Simulation summary

formula, case, functional, remark, "surface stress fxx (x along the 5.06 Å cell edge, tensile > 0) [N/m]", "transverse surface stress (90° to the 5.06 Å cell axis, tensile > 0) [N/m]", absolute value of the shear surface stress τxy with x parallel to the 5.06 Å lattice vector [N/m]
antipolar Pbca Hf0.5Zr0.5O2 (010) slab in vacuum (6 cation layers), "indices defined for lattice constants 10.0, 5.2, 5.1 Å, hafnium and zirconium occupying alternate planes, nothing adsorbed", r2SCAN+rVV10, not checked against measurements, -1.04, -2.95, 0.00